DFT results

- Ni6CoCu2In6 (space group R-3): PET-OMat-S (machine-learned potential) aggregate shear-wave velocity VS 1.996 km/s, θD from the mean sound velocity 264.5 K
- In2Ga7BN10 (space group P1): PET-OMat-S (machine-learned potential) aggregate shear-wave velocity VS 3.985 km/s, θD from the mean sound velocity 578.8 K
- ordered Zn1.5Cd0.5GaNO2 (space group P1): SevenNet-l3i5 (machine-learned potential) aggregate shear-wave velocity VS 2.905 km/s, θD from the mean sound velocity 414.2 K
- Mn3Fe9CoNi2 (space group Cm): MEAM (force field) aggregate shear-wave velocity VS 2.503 km/s, θD from the mean sound velocity 369.4 K
- Pd4Ni5 (space group I4/mmm): PBEsol aggregate shear-wave velocity VS 2.814 km/s, θD from the mean sound velocity 405.8 K
- Nb5CoRu5Pt (space group Imm2): SevenNet-0 (machine-learned potential) (remark: doubtful: it relaxed to a cell whose proportions differ from the given one's by over 8%) aggregate shear-wave velocity VS 1.456 km/s, θD from the mean sound velocity 197.3 K
- ZrTi3PdAu (space group I4/mmm): PET-OMat-S (machine-learned potential) (remark: doubtful: it relaxed to a cell whose proportions differ from the given one's by over 8%) aggregate shear-wave velocity VS 2.031 km/s, θD from the mean sound velocity 261.1 K
- Zn2SiGeP3Sb (space group P1): HISS aggregate shear-wave velocity VS 3.497 km/s, θD from the mean sound velocity 417.4 K
- ordered ZnTe0.25S0.25Se0.5 (space group Pm): Stillinger-Weber (force field) aggregate shear-wave velocity VS 2.595 km/s, θD from the mean sound velocity 301.4 K
- ZrTaCoNi3 (space group R3m): PET-OMat-S (machine-learned potential) aggregate shear-wave velocity VS 2.564 km/s, θD from the mean sound velocity 361.0 K
- Ru4NiAl4Ge (space group Cm): PET-OMat-S (machine-learned potential) aggregate shear-wave velocity VS 3.630 km/s, θD from the mean sound velocity 507.8 K
- La5PbSiO12 (space group C2): PBEsol aggregate shear-wave velocity VS 2.788 km/s, θD from the mean sound velocity 376.4 K